Simulation summary

At the GGA-PBEsol level, Pt3Pd3V2 (No. 69) shows a longitudinal wave velocity of the polycrystalline aggregate of 5.172 km/s, a polycrystalline shear wave velocity of 2.748 km/s and a Debye temperature ΘD from the average sound velocity of 376.7 K.
According to r²SCAN, Rb3CsP2Br10 (No. 25) (with the lattice vectors of CsRb3P2Cl10) has a Debye temperature ΘD from the average sound velocity of 177.0 K.
At the r²SCAN level, Pb3Sn3S2Se4 (P-3m1) shows a volume of 27.4 Å³ per atom.
According to WC, Ni6SnMn (No. 123) has a near-Fermi-level density of states (DOS, window half-width ≈ 0.4 eV) of 0.985 states/eV per atom, a DOS spin polarization near EF of 5.44 % and a max. atomic spin moment ms of 3.173 μB.